Relaxed structures from a DFT study of interstitial Ni at the Si core of the basal 90° Shockley partial in SiC (P63mc)

They can include metastable forms and reference structures, such as a clean host or a free molecule. Learned potentials proposed many of the starting structures, and made any amorphous part.

The defect in the perfect supercell (C448NiSi448, charge +1, net moment 1 μB), relaxed in r2SCAN:
897
Lattice="18.6574 -20.1532 -1.5388 18.6574 20.1532 1.5388 0 0 12.3107" pbc="T T T"
Si 17.751 -17.618 0.045
C 17.763 -15.732 0.009
Si 15.983 -15.106 0.004
Si 21.334 -15.094 0.015
C 15.99 -13.223 0.001
C 21.326 -13.216 0.004
Si 14.21 -12.591 0.001
Si 19.547 -12.586 0.004
Si 24.881 -12.591 0.003
C 14.214 -10.699 0
C 19.546 -10.696 0.001
C 24.877 -10.699 0.001
Si 10.66 -10.077 0
Si 15.99 -10.073 0.001
Si 21.324 -10.071 0.001
Si 26.655 -10.075 0.001
C 10.661 -8.189 0
C 15.992 -8.187 0
C 21.323 -8.186 0.001
C 26.653 -8.188 0
Si 7.109 -7.561 0
Si 12.438 -7.557 0.001
Si 17.768 -7.555 0
Si 23.1 -7.555 0
Si 28.43 -7.558 0
C 7.11 -5.666 0
C 12.439 -5.663 0.001
C 17.769 -5.662 0
C 23.099 -5.662 0
C 28.429 -5.664 0
Si 5.334 -5.047 0
Si 10.663 -5.04 0.001
Si 15.992 -5.038 0
Si 21.323 -5.037 0
Si 26.652 -5.039 0
Si 31.981 -5.044 0
C 5.335 -3.156 0.001
C 10.663 -3.151 0.001
C 15.993 -3.15 0
C 26.652 -3.151 0
C 31.981 -3.153 0
C 21.322 -3.15 0
Si 3.561 -2.539 0.005
Si 8.888 -2.522 0.001
Si 14.216 -2.519 0.001
Si 19.546 -2.519 0
Si 24.875 -2.519 0
Si 30.203 -2.522 0
C 3.57 -0.639 0.015
C 8.888 -0.626 0.001
C 14.216 -0.625 0.001
C 19.546 -0.625 0
C 24.875 -0.625 0
C 30.203 -0.626 0
C 35.516 -0.64 0.003
Si 5.349 -0.003 0.007
Si 10.666 -0.002 0.001
Si 15.994 -0.001 0.001
Si 21.322 -0.001 0
Si 26.65 -0.001 0
Si 31.976 -0.004 0.001
C 15.099 -15.738 1.54
C 20.435 -15.735 1.541
Si 18.657 -15.104 1.545
C 13.324 -13.226 1.539
C 18.658 -13.221 1.541
C 23.99 -13.224 1.541
Si 16.878 -12.59 1.54
Si 22.216 -12.586 1.543
C 11.549 -10.701 1.539
C 16.88 -10.698 1.539
C 22.213 -10.696 1.54
Si 13.325 -10.075 1.539
Si 18.657 -10.072 1.54
Si 23.99 -10.073 1.54
C 7.996 -8.19 1.539
C 13.326 -8.188 1.539
C 18.657 -8.186 1.539
C 23.988 -8.186 1.539
C 29.318 -8.189 1.539
Si 9.773 -7.559 1.539
Si 15.103 -7.555 1.539
Si 20.434 -7.554 1.539
Si 25.765 -7.556 1.539
C 9.774 -5.664 1.539
C 15.104 -5.662 1.539
C 20.434 -5.661 1.539
C 25.764 -5.662 1.539
C 31.094 -5.665 1.539
Si 7.998 -5.042 1.539
Si 13.328 -5.039 1.539
Si 18.657 -5.037 1.539
Si 23.988 -5.038 1.539
Si 29.317 -5.041 1.539
C 7.999 -3.153 1.54
C 13.328 -3.151 1.54
C 23.987 -3.15 1.539
C 29.316 -3.152 1.539
C 18.657 -3.15 1.539
Si 6.225 -2.524 1.541
Si 11.552 -2.52 1.54
Si 16.881 -2.519 1.539
Si 22.21 -2.519 1.539
Si 27.539 -2.52 1.539
Si 32.867 -2.524 1.54
C 6.227 -0.627 1.543
C 11.552 -0.625 1.54
C 16.881 -0.625 1.539
C 22.21 -0.625 1.539
C 27.539 -0.625 1.539
C 32.865 -0.627 1.541
Si 2.671 -0.009 1.543
Si 8.005 -0.002 1.542
Si 13.33 -0.001 1.54
Si 18.658 -0.001 1.539
Si 23.986 -0.001 1.539
Si 29.313 -0.002 1.539
Si 34.635 -0.004 1.547
C 8.006 1.887 1.544
C 13.329 1.887 1.54
C 18.658 1.887 1.539
C 23.986 1.887 1.539
C 29.313 1.887 1.539
C 34.641 1.889 1.543
Si 4.464 2.524 1.55
Si 9.782 2.519 1.542
Si 15.106 2.518 1.539
Si 20.434 2.518 1.539
Si 25.761 2.518 1.539
Si 31.084 2.52 1.541
C 4.446 4.418 1.542
C 9.777 4.413 1.541
C 15.105 4.412 1.539
C 20.434 4.412 1.539
C 25.763 4.413 1.539
C 31.092 4.414 1.539
Si 8.003 5.04 1.542
Si 13.329 5.037 1.54
Si 18.658 5.035 1.539
Si 23.986 5.036 1.539
Si 29.313 5.039 1.539
C 7.998 6.927 1.54
C 13.327 6.925 1.539
C 18.657 6.924 1.539
C 23.987 6.925 1.539
C 29.317 6.926 1.539
Si 11.552 7.557 1.54
Si 16.881 7.554 1.539
Si 22.21 7.554 1.539
Si 27.539 7.557 1.539
C 16.88 9.449 1.539
C 22.211 9.449 1.539
C 11.55 9.451 1.539
C 27.541 9.451 1.539
Si 13.327 10.073 1.539
Si 18.657 10.07 1.539
Si 23.988 10.072 1.539
C 13.326 11.962 1.539
C 18.657 11.96 1.539
C 23.989 11.961 1.539
Si 15.102 12.589 1.539
Si 20.434 12.588 1.539
C 15.101 14.485 1.539
C 20.434 14.485 1.539
Si 18.655 15.1 1.54
C 18.654 16.993 1.541
Si 16.871 17.613 1.539
C 18.658 -18.265 1.554
Si 20.435 -17.629 1.554
C 0.896 -0.639 1.555
C 2.68 1.885 1.559
Si 18.621 20.093 1.598
Si 17.761 -17.63 3.081
C 17.766 -15.736 3.078
Si 15.987 -15.11 3.078
Si 21.328 -15.108 3.079
C 15.99 -13.224 3.078
C 21.324 -13.222 3.079
Si 14.212 -12.592 3.078
Si 19.548 -12.587 3.079
Si 24.881 -12.592 3.079
C 14.214 -10.7 3.078
C 19.547 -10.697 3.078
C 24.878 -10.699 3.078
Si 10.66 -10.077 3.078
Si 15.99 -10.073 3.078
Si 21.324 -10.071 3.078
Si 26.655 -10.076 3.078
C 10.661 -8.189 3.078
C 15.992 -8.187 3.078
C 21.323 -8.185 3.078
C 26.653 -8.188 3.078
Si 7.108 -7.561 3.078
Si 12.438 -7.557 3.078
Si 17.768 -7.554 3.078
Si 23.1 -7.555 3.078
Si 28.43 -7.558 3.078
C 7.109 -5.665 3.078
C 12.439 -5.663 3.078
C 17.769 -5.662 3.078
C 23.099 -5.661 3.078
C 28.429 -5.664 3.078
Si 5.333 -5.044 3.078
Si 10.663 -5.04 3.078
Si 15.992 -5.038 3.078
Si 21.323 -5.037 3.078
Si 26.652 -5.039 3.078
Si 31.981 -5.043 3.078
C 5.333 -3.153 3.078
C 10.664 -3.151 3.078
C 15.993 -3.15 3.078
C 26.652 -3.151 3.078
C 31.981 -3.153 3.078
C 21.322 -3.15 3.078
Si 3.558 -2.526 3.079
Si 8.889 -2.522 3.079
Si 14.217 -2.519 3.078
Si 19.546 -2.519 3.078
Si 24.875 -2.519 3.078
Si 30.203 -2.522 3.078
C 3.557 -0.627 3.078
C 8.889 -0.626 3.08
C 14.217 -0.625 3.078
C 19.546 -0.625 3.078
C 24.874 -0.625 3.078
C 30.202 -0.626 3.078
C 35.536 -0.627 3.078
Si 5.338 -0.004 3.08
Si 10.667 -0.002 3.079
Si 15.994 -0.001 3.078
Si 21.322 -0.001 3.078
Si 26.649 -0.001 3.078
Si 31.975 -0.003 3.079
C 5.34 1.887 3.084
C 10.667 1.887 3.08
C 15.993 1.887 3.078
C 21.322 1.887 3.078
C 26.649 1.887 3.078
C 31.977 1.887 3.078
Si 7.119 2.52 3.082
Si 12.444 2.518 3.079
Si 17.77 2.518 3.078
Si 23.098 2.518 3.078
Si 28.423 2.519 3.078
Si 33.747 2.522 3.083
C 7.111 4.414 3.08
C 12.441 4.413 3.079
C 17.769 4.412 3.078
C 23.099 4.412 3.078
C 28.427 4.413 3.078
Si 5.338 5.043 3.082
Si 10.666 5.038 3.079
Si 15.993 5.036 3.078
Si 21.322 5.035 3.078
Si 26.649 5.037 3.078
Si 31.977 5.041 3.078
C 10.663 6.926 3.079
C 15.992 6.924 3.078
C 21.322 6.924 3.078
C 26.652 6.925 3.078
Si 8.888 7.559 3.079
Si 14.216 7.555 3.078
Si 19.546 7.554 3.078
Si 24.875 7.555 3.078
Si 30.203 7.559 3.078
C 14.215 9.45 3.078
C 19.546 9.449 3.078
C 8.885 9.453 3.079
C 24.876 9.45 3.078
Si 10.662 10.075 3.078
Si 15.992 10.071 3.078
Si 21.323 10.071 3.078
Si 26.653 10.074 3.078
C 15.991 11.961 3.078
C 21.323 11.961 3.078
Si 12.437 12.593 3.078
Si 17.768 12.588 3.078
Si 23.101 12.59 3.078
C 17.767 14.484 3.078
C 23.101 14.486 3.078
Si 15.989 15.105 3.079
Si 21.324 15.102 3.079
C 15.988 16.996 3.079
C 21.325 16.994 3.08
Si 19.549 17.614 3.083
C 18.658 -18.267 4.609
Si 20.434 -17.629 4.603
C 15.098 -15.738 4.615
C 20.434 -15.735 4.616
Si 18.656 -15.105 4.612
C 13.324 -13.226 4.616
C 18.657 -13.222 4.616
C 23.99 -13.224 4.617
Si 16.878 -12.59 4.616
Si 22.216 -12.586 4.614
C 11.549 -10.701 4.617
C 16.88 -10.698 4.617
C 22.213 -10.696 4.616
Si 13.325 -10.075 4.617
Si 18.657 -10.072 4.617
Si 23.99 -10.073 4.617
C 7.996 -8.19 4.617
C 13.326 -8.188 4.617
C 18.657 -8.186 4.617
C 23.988 -8.187 4.617
C 29.318 -8.19 4.617
Si 9.773 -7.559 4.617
Si 15.103 -7.555 4.617
Si 20.434 -7.554 4.617
Si 25.765 -7.556 4.617
C 9.774 -5.664 4.617
C 15.104 -5.662 4.617
C 20.434 -5.661 4.617
C 25.764 -5.662 4.617
C 31.094 -5.665 4.616
Si 7.998 -5.042 4.617
Si 13.328 -5.039 4.617
Si 18.657 -5.037 4.617
Si 23.988 -5.038 4.617
Si 29.316 -5.041 4.616
C 7.998 -3.152 4.617
C 13.328 -3.151 4.617
C 23.987 -3.15 4.617
C 29.316 -3.152 4.616
C 18.657 -3.15 4.617
Si 6.224 -2.524 4.617
Si 11.553 -2.52 4.617
Si 16.881 -2.519 4.617
Si 22.21 -2.519 4.617
Si 27.538 -2.52 4.616
Si 32.868 -2.523 4.616
C 0.89 -0.629 4.614
C 6.224 -0.627 4.617
C 11.553 -0.626 4.618
C 16.881 -0.625 4.617
C 22.21 -0.625 4.617
C 27.538 -0.626 4.616
C 32.869 -0.626 4.616
Si 2.669 -0.005 4.616
Si 8.003 -0.003 4.618
Si 13.33 -0.001 4.617
Si 18.658 -0.001 4.617
Si 23.986 -0.001 4.617
Si 29.312 -0.002 4.616
Si 34.642 -0.003 4.616
C 2.671 1.886 4.617
C 8.003 1.887 4.618
C 13.33 1.887 4.618
C 18.658 1.887 4.617
C 23.986 1.887 4.617
C 29.312 1.887 4.616
C 34.644 1.888 4.616
Si 4.451 2.521 4.619
Si 9.781 2.519 4.618
Si 15.107 2.518 4.617
Si 20.434 2.518 4.617
Si 25.761 2.518 4.616
Si 31.085 2.52 4.616
C 4.445 4.415 4.618
C 9.776 4.413 4.618
C 15.105 4.413 4.617
C 20.434 4.412 4.617
C 25.763 4.413 4.617
C 31.091 4.414 4.616
Si 8.002 5.04 4.618
Si 13.329 5.037 4.617
Si 18.658 5.035 4.617
Si 23.986 5.036 4.617
Si 29.313 5.039 4.616
C 7.998 6.927 4.618
C 13.328 6.925 4.617
C 18.657 6.924 4.617
C 23.987 6.925 4.617
C 29.317 6.926 4.617
Si 11.552 7.557 4.617
Si 16.881 7.554 4.617
Si 22.21 7.554 4.617
Si 27.539 7.557 4.617
C 16.88 9.449 4.617
C 22.211 9.449 4.616
C 11.55 9.451 4.617
C 27.541 9.451 4.617
Si 13.327 10.073 4.617
Si 18.657 10.07 4.617
Si 23.988 10.072 4.617
C 13.326 11.962 4.617
C 18.657 11.96 4.616
C 23.989 11.962 4.617
Si 15.102 12.59 4.617
Si 20.434 12.589 4.617
C 15.101 14.486 4.617
C 20.434 14.485 4.617
Si 18.656 15.104 4.617
C 18.655 16.995 4.617
Si 16.878 17.627 4.616
Si 18.654 20.149 4.626
Si 17.74 -17.621 6.119
C 17.761 -15.733 6.147
Si 21.333 -15.093 6.142
Si 33.744 2.522 6.149
Si 15.982 -15.106 6.151
C 15.989 -13.222 6.155
C 21.325 -13.216 6.153
Si 14.21 -12.591 6.155
Si 19.546 -12.587 6.153
Si 24.881 -12.591 6.155
C 14.214 -10.699 6.156
C 19.546 -10.697 6.156
C 24.877 -10.699 6.156
Si 10.66 -10.077 6.155
Si 15.99 -10.073 6.155
Si 21.324 -10.072 6.155
Si 26.655 -10.076 6.156
C 10.661 -8.189 6.155
C 15.992 -8.187 6.156
C 21.323 -8.186 6.156
C 26.653 -8.188 6.156
Si 7.108 -7.561 6.155
Si 12.438 -7.557 6.155
Si 17.768 -7.555 6.156
Si 23.1 -7.555 6.156
Si 28.43 -7.558 6.156
C 7.109 -5.665 6.155
C 12.439 -5.663 6.156
C 17.769 -5.662 6.156
C 23.099 -5.662 6.156
C 28.429 -5.664 6.155
Si 5.333 -5.045 6.155
Si 10.663 -5.04 6.156
Si 15.992 -5.038 6.156
Si 21.323 -5.037 6.156
Si 26.652 -5.039 6.155
Si 31.981 -5.043 6.154
C 5.333 -3.154 6.155
C 10.663 -3.151 6.156
C 15.993 -3.15 6.156
C 26.652 -3.151 6.155
C 31.981 -3.153 6.154
C 21.322 -3.15 6.156
Si 3.558 -2.528 6.153
Si 8.889 -2.522 6.156
Si 14.217 -2.519 6.156
Si 19.546 -2.519 6.156
Si 24.875 -2.519 6.155
Si 30.202 -2.522 6.154
C 3.558 -0.628 6.153
C 8.889 -0.626 6.156
C 14.217 -0.625 6.156
C 19.546 -0.625 6.156
C 24.874 -0.625 6.155
C 30.202 -0.626 6.154
C 35.536 -0.628 6.154
Si 5.339 -0.004 6.154
Si 10.667 -0.002 6.156
Si 15.994 -0.001 6.156
Si 21.322 -0.001 6.156
Si 26.649 -0.001 6.155
Si 31.974 -0.003 6.152
C 5.341 1.886 6.153
C 10.666 1.887 6.157
C 15.993 1.887 6.156
C 21.322 1.887 6.156
C 26.65 1.887 6.155
C 31.974 1.887 6.153
Si 7.119 2.52 6.155
Si 12.443 2.518 6.156
Si 17.77 2.518 6.156
Si 23.098 2.518 6.155
Si 28.423 2.519 6.155
C 7.111 4.414 6.156
C 12.44 4.413 6.156
C 17.769 4.412 6.156
C 23.099 4.412 6.155
C 28.427 4.413 6.155
Si 5.338 5.043 6.154
Si 10.666 5.038 6.156
Si 15.993 5.036 6.156
Si 21.322 5.035 6.155
Si 26.65 5.037 6.155
Si 31.977 5.041 6.154
C 10.663 6.926 6.156
C 15.992 6.924 6.156
C 21.322 6.924 6.155
C 26.652 6.925 6.155
Si 8.888 7.559 6.156
Si 14.216 7.555 6.156
Si 19.546 7.554 6.155
Si 24.875 7.555 6.155
Si 30.203 7.559 6.155
C 14.215 9.45 6.156
C 19.546 9.449 6.155
C 8.885 9.452 6.156
C 24.876 9.45 6.155
Si 10.662 10.075 6.156
Si 15.992 10.071 6.155
Si 21.323 10.071 6.155
Si 26.652 10.074 6.155
C 15.991 11.96 6.155
C 21.323 11.96 6.155
Si 12.437 12.593 6.155
Si 17.767 12.588 6.155
Si 23.1 12.591 6.155
C 17.766 14.484 6.154
C 23.1 14.487 6.155
Si 15.989 15.107 6.154
Si 21.323 15.106 6.155
C 15.99 16.999 6.154
C 21.323 16.999 6.154
Si 19.546 17.625 6.154
C 18.613 -18.298 7.592
Si 20.516 -17.56 7.626
C 15.099 -15.735 7.693
C 20.439 -15.709 7.689
Si 18.649 -15.104 7.682
C 13.324 -13.225 7.694
C 18.656 -13.223 7.693
C 23.99 -13.223 7.695
Si 16.876 -12.587 7.692
Si 22.216 -12.587 7.694
C 11.549 -10.7 7.694
C 16.88 -10.697 7.694
C 22.212 -10.697 7.695
Si 13.324 -10.074 7.694
Si 18.657 -10.072 7.694
Si 23.99 -10.073 7.695
C 7.997 -8.19 7.694
C 13.326 -8.187 7.694
C 18.657 -8.186 7.695
C 23.988 -8.187 7.695
C 29.318 -8.19 7.694
Si 9.773 -7.559 7.694
Si 15.103 -7.555 7.694
Si 20.434 -7.554 7.695
Si 25.765 -7.556 7.694
C 9.774 -5.664 7.694
C 15.104 -5.662 7.695
C 20.434 -5.662 7.694
C 25.764 -5.663 7.694
C 31.094 -5.665 7.694
Si 7.999 -5.042 7.694
Si 13.327 -5.039 7.695
Si 18.657 -5.037 7.694
Si 23.988 -5.038 7.694
Si 29.317 -5.041 7.694
C 7.999 -3.152 7.694
C 13.328 -3.151 7.695
C 18.658 -3.15 7.695
C 23.987 -3.15 7.694
C 29.316 -3.152 7.694
Si 6.225 -2.525 7.693
Si 11.552 -2.52 7.695
Si 16.881 -2.519 7.695
Si 22.21 -2.519 7.694
Si 27.539 -2.52 7.694
Si 32.866 -2.525 7.692
C 0.898 -0.65 7.668
C 6.227 -0.627 7.692
C 11.552 -0.625 7.695
C 16.881 -0.625 7.695
C 22.21 -0.625 7.694
C 27.539 -0.626 7.694
C 32.863 -0.628 7.69
Si 2.671 -0.012 7.688
Si 8.005 -0.003 7.694
Si 13.33 -0.002 7.695
Si 18.658 -0.001 7.695
Si 23.986 -0.001 7.694
Si 29.313 -0.002 7.693
Si 34.632 -0.005 7.684
C 2.684 1.884 7.666
C 8.002 1.887 7.694
C 13.329 1.887 7.695
C 18.658 1.887 7.695
C 23.986 1.887 7.694
C 29.313 1.887 7.693
C 34.632 1.887 7.687
Si 4.466 2.523 7.687
Si 9.781 2.519 7.695
Si 15.106 2.518 7.695
Si 20.434 2.518 7.694
Si 25.761 2.518 7.694
Si 31.084 2.52 7.692
C 4.446 4.417 7.695
C 9.776 4.413 7.695
C 15.105 4.412 7.695
C 20.434 4.412 7.694
C 25.763 4.413 7.694
C 31.091 4.414 7.693
Si 8.002 5.04 7.694
Si 13.329 5.037 7.695
Si 18.658 5.035 7.694
Si 23.986 5.036 7.694
Si 29.313 5.039 7.694
C 7.998 6.927 7.695
C 13.327 6.925 7.695
C 18.657 6.924 7.694
C 23.987 6.925 7.694
C 29.317 6.926 7.694
Si 11.552 7.557 7.695
Si 16.881 7.554 7.694
Si 22.21 7.554 7.694
Si 27.539 7.557 7.694
C 16.88 9.449 7.694
C 22.211 9.449 7.694
C 11.55 9.451 7.695
C 27.541 9.451 7.694
Si 13.327 10.073 7.694
Si 18.657 10.07 7.694
Si 23.988 10.072 7.694
C 13.325 11.962 7.694
C 18.657 11.96 7.693
C 23.989 11.961 7.694
Si 15.102 12.59 7.693
Si 20.434 12.588 7.693
C 15.101 14.485 7.692
C 20.434 14.484 7.693
Si 18.655 15.102 7.691
C 18.655 16.992 7.689
Si 16.877 17.625 7.692
Si 18.654 20.147 7.682
Ni 19.515 -18.755 9.202
C 17.759 -15.709 9.234
Si 15.97 -15.093 9.232
Si 21.338 -15.099 9.235
C 15.987 -13.216 9.233
C 21.325 -13.22 9.234
Si 14.207 -12.588 9.233
Si 19.546 -12.589 9.233
Si 24.881 -12.591 9.234
C 14.213 -10.697 9.233
C 19.546 -10.699 9.233
C 24.877 -10.699 9.234
Si 10.66 -10.077 9.233
Si 15.99 -10.073 9.233
Si 21.323 -10.072 9.234
Si 26.655 -10.076 9.234
C 10.661 -8.189 9.233
C 15.992 -8.187 9.233
C 21.323 -8.187 9.233
C 26.653 -8.188 9.233
Si 7.109 -7.562 9.233
Si 12.438 -7.557 9.233
Si 17.768 -7.554 9.233
Si 23.1 -7.555 9.233
Si 28.43 -7.558 9.233
C 7.11 -5.666 9.233
C 12.439 -5.663 9.233
C 17.769 -5.662 9.233
C 23.099 -5.662 9.233
C 28.429 -5.664 9.233
Si 5.335 -5.048 9.233
Si 10.663 -5.04 9.233
Si 15.992 -5.038 9.233
Si 21.323 -5.037 9.233
Si 26.652 -5.039 9.233
Si 31.981 -5.044 9.232
C 5.336 -3.157 9.232
C 10.663 -3.151 9.234
C 15.993 -3.15 9.233
C 21.322 -3.15 9.233
C 26.652 -3.151 9.233
C 31.981 -3.153 9.232
Si 3.561 -2.541 9.226
Si 8.888 -2.522 9.233
Si 14.216 -2.519 9.234
Si 19.546 -2.519 9.233
Si 24.875 -2.519 9.233
Si 30.203 -2.522 9.233
C 3.57 -0.642 9.217
C 8.888 -0.626 9.234
C 14.216 -0.625 9.234
C 19.546 -0.625 9.233
C 24.875 -0.625 9.233
C 30.203 -0.626 9.233
C 35.51 -0.647 9.226
Si 5.348 -0.004 9.229
Si 10.666 -0.002 9.234
Si 15.994 -0.001 9.234
Si 21.322 -0.001 9.233
Si 26.65 -0.001 9.233
Si 31.975 -0.003 9.231
C 5.34 1.888 9.233
C 10.665 1.887 9.234
C 15.993 1.887 9.234
C 21.322 1.887 9.233
C 26.65 1.887 9.233
C 31.973 1.887 9.23
Si 7.123 2.521 9.233
Si 12.443 2.518 9.234
Si 17.77 2.518 9.233
Si 23.098 2.518 9.233
Si 28.424 2.519 9.233
Si 33.739 2.524 9.222
C 7.113 4.415 9.234
C 12.44 4.413 9.234
C 17.769 4.412 9.233
C 23.099 4.412 9.233
C 28.428 4.413 9.233
Si 5.341 5.045 9.232
Si 10.665 5.038 9.234
Si 15.993 5.036 9.233
Si 21.322 5.035 9.233
Si 26.65 5.037 9.233
Si 31.975 5.042 9.232
C 10.662 6.926 9.234
C 15.992 6.924 9.233
C 21.322 6.924 9.233
C 26.652 6.925 9.233
Si 8.888 7.559 9.234
Si 14.216 7.555 9.233
Si 19.546 7.554 9.233
Si 24.875 7.555 9.233
Si 30.203 7.559 9.233
C 14.215 9.45 9.233
C 19.546 9.449 9.233
C 24.876 9.45 9.233
C 8.885 9.452 9.234
Si 10.662 10.075 9.233
Si 15.992 10.071 9.233
Si 21.323 10.071 9.233
Si 26.653 10.074 9.233
C 15.991 11.96 9.232
C 21.323 11.96 9.232
Si 12.437 12.593 9.233
Si 17.768 12.587 9.232
Si 23.101 12.589 9.233
C 17.766 14.482 9.23
C 23.102 14.485 9.233
Si 15.988 15.103 9.23
Si 21.325 15.1 9.231
C 15.987 16.994 9.228
C 21.326 16.99 9.229
Si 19.55 17.607 9.222
Si 17.664 -17.558 9.285
Si 18.617 20.07 10.702
C 15.099 -15.736 10.773
C 20.439 -15.712 10.781
Si 18.652 -15.099 10.784
C 13.324 -13.225 10.772
C 18.657 -13.22 10.774
C 23.991 -13.222 10.774
Si 16.876 -12.587 10.774
Si 22.216 -12.587 10.774
C 11.549 -10.701 10.772
C 16.88 -10.697 10.772
C 22.212 -10.697 10.773
Si 13.324 -10.074 10.773
Si 18.657 -10.072 10.772
Si 23.99 -10.073 10.773
C 7.997 -8.191 10.772
C 13.326 -8.187 10.772
C 18.657 -8.186 10.772
C 23.988 -8.187 10.772
C 29.318 -8.189 10.772
Si 9.773 -7.559 10.772
Si 15.103 -7.555 10.772
Si 20.434 -7.554 10.772
Si 25.765 -7.556 10.772
C 9.774 -5.664 10.772
C 15.104 -5.662 10.772
C 20.434 -5.662 10.772
C 25.764 -5.663 10.772
C 31.094 -5.665 10.772
Si 7.999 -5.042 10.772
Si 13.327 -5.039 10.772
Si 18.657 -5.037 10.772
Si 23.988 -5.038 10.772
Si 29.317 -5.041 10.772
C 7.998 -3.152 10.772
C 13.328 -3.151 10.773
C 18.658 -3.15 10.772
C 23.987 -3.15 10.772
C 29.317 -3.152 10.772
Si 6.224 -2.525 10.772
Si 11.552 -2.52 10.773
Si 16.881 -2.519 10.772
Si 22.21 -2.519 10.772
Si 27.539 -2.52 10.772
Si 32.866 -2.526 10.771
C 0.889 -0.681 10.763
C 6.223 -0.627 10.773
C 11.552 -0.625 10.773
C 16.881 -0.625 10.772
C 22.21 -0.625 10.772
C 27.539 -0.625 10.772
C 32.867 -0.627 10.771
Si 2.737 -0.063 10.77
Si 8.004 -0.002 10.773
Si 13.33 -0.001 10.773
Si 18.658 -0.001 10.772
Si 23.986 -0.001 10.772
Si 29.313 -0.002 10.772
Si 34.639 -0.011 10.77
C 2.755 1.889 10.768
C 8.002 1.888 10.774
C 13.329 1.887 10.773
C 18.658 1.887 10.772
C 23.986 1.887 10.772
C 29.314 1.887 10.772
C 34.615 1.884 10.769
Si 4.49 2.532 10.786
Si 9.781 2.519 10.773
Si 15.106 2.518 10.772
Si 20.434 2.518 10.772
Si 25.762 2.518 10.772
Si 31.086 2.52 10.771
C 4.454 4.42 10.775
C 9.776 4.413 10.773
C 15.105 4.412 10.772
C 20.434 4.412 10.772
C 25.763 4.413 10.772
C 31.092 4.414 10.772
Si 8.003 5.04 10.774
Si 13.329 5.037 10.773
Si 18.658 5.035 10.772
Si 23.986 5.036 10.772
Si 29.313 5.038 10.772
C 7.998 6.927 10.773
C 13.327 6.925 10.773
C 18.657 6.924 10.772
C 23.987 6.925 10.772
C 29.317 6.926 10.772
Si 11.552 7.557 10.773
Si 16.881 7.554 10.772
Si 22.21 7.554 10.772
Si 27.539 7.557 10.772
C 16.88 9.449 10.772
C 22.211 9.449 10.772
C 11.55 9.451 10.772
C 27.541 9.451 10.772
Si 13.327 10.073 10.772
Si 18.657 10.07 10.772
Si 23.988 10.072 10.772
C 13.326 11.962 10.772
C 18.657 11.96 10.771
C 23.989 11.961 10.772
Si 15.102 12.589 10.771
Si 20.434 12.587 10.771
C 15.101 14.485 10.77
C 20.434 14.484 10.771
Si 18.655 15.099 10.768
C 18.654 16.99 10.766
Si 16.868 17.609 10.769
C 18.612 -18.256 10.854
Si 20.476 -17.565 10.853
C 5.35 1.888 12.323
C 10.665 1.887 12.312
C 15.993 1.887 12.311
C 21.322 1.887 12.311
C 26.65 1.887 12.311
C 31.973 1.886 12.313
Si 7.127 2.521 12.318
Si 12.443 2.518 12.312
Si 17.77 2.518 12.311
Si 23.098 2.518 12.311
Si 28.424 2.519 12.311
Si 33.738 2.524 12.323
C 7.113 4.415 12.313
C 12.44 4.413 12.312
C 17.769 4.412 12.311
C 23.099 4.412 12.311
C 28.428 4.413 12.311
Si 5.341 5.046 12.316
Si 10.666 5.038 12.312
Si 15.993 5.036 12.311
Si 21.322 5.036 12.311
Si 26.65 5.037 12.311
Si 31.975 5.042 12.311
C 10.663 6.926 12.312
C 15.992 6.924 12.311
C 21.322 6.924 12.311
C 26.652 6.925 12.311
Si 8.888 7.559 12.312
Si 14.216 7.555 12.311
Si 19.546 7.554 12.311
Si 24.875 7.555 12.311
Si 30.203 7.559 12.311
C 14.215 9.45 12.311
C 19.546 9.449 12.311
C 24.876 9.45 12.311
C 8.885 9.452 12.311
Si 10.662 10.075 12.311
Si 15.992 10.071 12.311
Si 21.323 10.071 12.311
Si 26.653 10.074 12.311
C 15.991 11.961 12.31
C 21.323 11.96 12.31
Si 12.438 12.593 12.311
Si 17.768 12.587 12.31
Si 23.101 12.589 12.311
C 17.767 14.484 12.31
C 23.102 14.484 12.311
Si 15.988 15.101 12.31
Si 21.326 15.1 12.31
C 15.986 16.991 12.31
C 21.327 16.993 12.31
Si 19.545 17.598 12.308
